Calculated properties

1. Hf1 O4 Zr1 [Pc, no. 7], strontium atom occupying a hafnium lattice site adjacent to a tungsten atom occupying a hafnium lattice site, polar orthorhombic phase, Hf and Zr in alternate (001) planes, charge +1, spin 1/2, about C1 symmetry, nucleus: O with 2 Hf at 2.02 to 2.15 Å and 1 Zr at 2.16 Å, 4.56 Å from the atom with the most spin: HSE06 (remark: this charge is never the stable one) isotropic hyperfine parameter a for ¹⁷O -3.02 MHz, anisotropic ¹⁷O hyperfine coupling constant b (A∥ = a + 2b) -3.03 MHz, ¹⁷O CQ 1.58 MHz, nuclear quadrupole coupling asymmetry η 0.39, Voronoi spin population of the atom 0.017 electrons, atomic p spin population ρp (PAW sphere) 0.015 electrons
2. zinc-blende SiGe, vanadium atom occupying a silicon lattice site, an ordered alloy, charge -1, spin 1, about Td symmetry, nucleus: Si with 4 Ge at 2.39 to 2.40 Å, 7.87 Å from the atom with the most spin, mean of 12 alike: PBEsol on HSE06 geometries Voronoi spin population of the atom -0.002 electrons
3. Si(100)-(2×1):Cl with one Cl per dimer Si atom, one impact of a neutral 25 eV Ne atom, incident along the normal, on a line that passes 1.91 Å from Si 1.2 Å below the top and 0.14 Å from Si 2.5 Å below the top, slab at 0 K, depths below the host's highest atom, negative above it: r²SCAN molecular dynamics (remark: one trajectory, not a mean) Ek(slab) after 26.2 fs 0.03 eV, Ek(slab) after 30.7 fs 0.16 eV, Ek(slab) after 37.3 fs 5.18 eV, Ek(slab) after 61.6 fs 15.96 eV, Ek(slab) after 120.2 fs 4.56 eV, Ek(slab) after 225.2 fs 5.69 eV
4. unsupported (001) nanosheet comprising 6 cationic layers of orthorhombic Pca21-ZrO₂, polar axis c, 1×2 cell, with 2 × (OH⁻ added on the positive face and H⁺ added on the negative face), doped with 2 Gd for Zr and 1 O vacancy per 53 Å² cell, dopants in the outermost cation layer at the polarization's negative face: r²SCAN on r²SCAN+rVV10 geometries (remark: not checked against measurements; includes a lasting rearrangement of the host) solution energy relative to bixbyite Gd₂O₃ and monoclinic ZrO₂ -0.349 eV per Gd
5. cubic diamond (C), substitutional molybdenum dopant, charge +1, spin 1/2, about C2v symmetry, nucleus: C with 3 C at 1.50 to 1.52 Å and 1 Mo at 1.85 Å, 1.85 Å from the atom with the most spin, mean of 2 alike: HSE06 isotropic ¹³C hyperfine coupling constant -14.1 MHz, ¹³C anisotropic hyperfine parameter b (A∥ = a + 2b) -0.80 MHz, Voronoi spin population of the atom 0.014 electrons, s contribution to the site's PAW-sphere spin magnetisation -0.002 electrons, atomic p spin population ρp (PAW sphere) -0.013 electrons
6. a-In–Ga–Zn–O with cation ratio In:Ga:Zn = 1:1:4, O atom (bonded to 1 In and 3 Zn; 3.26 Å from the defect) at an O vacancy holding one H (charge +1; as H on metal; the missing O was bonded to 1 Ga and 2 Zn; nearest metals Ga at 1.8 Å, Zn at 2.1 Å, Zn at 2.8 Å, Zn at 3.2 Å and Zn at 3.3 Å): LAK on r²SCAN geometries (remark: such values missed their lab check; a learned potential made the glass) C_Q (e²qQ/h) of ¹⁷O 3.39 MHz
7. Al(N(CH3)2)3 adsorbed on Al/Sc-terminated Al3Sc(111) precovered with 2.0 Me-amd per nm², 2.03 nm² cell, Me-amd: N,N'-dimethylacetamidinate: RPBE//rev-vdW-DF2 (remark: the same calculation in rev-vdW-DF2 missed its lab check on clean surfaces) adsorption energy ΔE_ads (exothermic negative) 1.24 eV, change in E_ads with respect to the pristine surface (positive = less strongly bound) 1.56 eV
8. Mn-doped rocksalt ZnO with 8.33% of the cation sites substituted, stress-free, one quasi-random Zn44Mn4O48 cell: r²SCAN+rVV10 (remark: this method missed its lab check; a structure has almost no gap, so the k-mesh may be too coarse) relative energy with respect to the wurtzite phase 135.0 meV per formula unit
9. gaseous Hf(NMe2)2(OiPr), name: bis(dimethylamido)(isopropoxo)hafnium: binary-encounter-Bethe (BEB) theory on G0W0 levels//ωB97X-D3(BJ) (remark: not checked against measurements) rate coefficient for ionization by electron impact (Maxwell–Boltzmann distribution, k_BT_e = 2 eV) 2.5e-15 m³/s, rate coefficient for ionization by electron impact (Maxwell–Boltzmann distribution, k_BT_e = 3 eV) 1.2e-14 m³/s, rate coefficient for ionization by electron impact (Maxwell–Boltzmann distribution, k_BT_e = 5 eV) 5.9e-14 m³/s, rate coefficient for ionization by electron impact (Maxwell–Boltzmann distribution, k_BT_e = 10 eV) 2.6e-13 m³/s
10. adsorbed cyclo[CH₂CH₂CH₂CH₂CH₂] on the Si-terminated Mo₅Si₃(110) surface: r²SCAN+rVV10//rev-vdW-DF2 (remark: the same calculation in rev-vdW-DF2 missed its lab check) adsorption energy ΔE_ads (exothermic negative) -0.48 eV, E_form using CH₄ gas and H₂ gas as references 3.45 eV
11. cubic C1 V1 [Fm3̄m, no. 225], one B atom captured by the C monovacancy, B next to 6 V: r2SCAN (remark: run without spin, though r2SCAN would give the crystal moments; rough, from a coarse k-mesh) relaxation volume ΔV_rel 1.4 Å^3
12. (0001) surface of β-Si₃N₄ covered with NH₂ (6.0 nm⁻²) and NH (6.0 nm⁻²), reaction N-H* + N-Sn(NMe2)3* → (N)2Sn(NMe2)2* + HNMe2 (later ligand exchange; following N-H* + Sn(NMe2)4 → N-Sn(NMe2)3* + HNMe2; the grafted Sn is bonded to one NH of the surface), 1.50 nm² cell: RPBE//r²SCAN+rVV10 (remark: r2SCAN+rVV10 missed its lab check on barriers; may be largely strain) activation energy 1.32 eV, backward activation energy from the adsorbed product complex 1.06 eV